DFT results

Formula; Space group; Method; Remark; Maximum polar LO phonon wavenumber [cm⁻¹]; measured
defect chalcopyrite Al₂CdTe₄; -; r2SCAN and r2SCAN+rVV10; -; 338; -
C2H3KN8O2; P-1; r2SCAN and r2SCAN+rVV10; -; 3601; -
H₄KLiN₂O₆S₂; No. 4; DFT-r2SCAN; -; 3496; -
BaGeSi3O9; P-6c2; DFT-r2SCAN; -; 1118; -
Gd(SO4)Cl; P21/c; r2SCAN and HSE06; -; 1330; -
Bi₄Br₂Ru; No. 12; r2SCAN and r2SCAN+rVV10; -; 219; -
FeLi₂O₈S₂; No. 14; r2SCAN+U and HSE06; -; 1249; -
zincblende AlP; No. 216; DFT-r2SCAN; -; 500; zone-centre LO phonon 15.03 THz
EuMoO₄; No. 88; PBEsol+U; -; 895; -
Ba2V4Te3O18; C2/c; DFT-r2SCAN; -; 972; -
AgCaF₅; No. 2; r2SCAN and HSE06; has imaginary modes; 649; -
FeO₆SbSr₂; No. 87; r2SCAN+U and HSE06; has imaginary modes; 751; -
H₆Na₂Ni; No. 225; DFT-r2SCAN; -; 1858; -
AlGd₃S₇Zn; No. 173; r2SCAN and HSE06; -; 485; -
minrecordite (C₂CaO₆Zn); -; DFT-r2SCAN; -; 1568; -
Cd₂SeTe; No. 122; r2SCAN and r2SCAN+rVV10; -; 197; CdSe0.5Te0.5 (alloy, wurtzite, P63mc): zone-centre LO phonon 194 cm⁻¹ (single crystal, 300 K, CdSe-like mode, average of A1 and E1, far-infrared reflectivity)